We ran DFT (PBE) on PtPdSi2 in Pmn21 (-1% biaxial strain in the (001) plane) and found that its longest distance from Si to its first shell of neighbours is 2.825 Å and its strain normal to the (001) plane is 1.073 %.
When Si2CN4 in Aea2, no. 41 ((001) biaxial strain, ε = -1.2%) is calculated with DFT (PBEsol), the longest distance from Si to its first shell of neighbours is 1.725 Å and the strain normal to the (001) plane is 0.376 %.